1. ordered Zr₀.₅Ti₀.₅Ir₂Cu (space group P4/mmm, no. 123): SOGGA DOS within ~0.4 eV of EF 0.735 states/eV per atom
2. RbCdSbCl₆ (space group P312, no. 149): MACE-MPA-0 (machine-learned potential) E_form -1.35 eV atom⁻¹